DFT results

Compound & Case & Functional & Remark & Segregation energy of the most favorable segregation site, with respect to an interstitial site in bulk MoSi2 (negative for binding) [eV] \\
\hline
interstitial H at the coincidence interface of tetragonal MoSi2(110) with N-terminated TiN(111) & one solute atom per 0.71 nm², matched at 4:9 surface cells, rotated by 0.1°, TiN strained by 0.9% and 0.6% & r2SCAN & not checked against measurements; an idealized interface, with no sites tried inside the TiN & -1.39 \\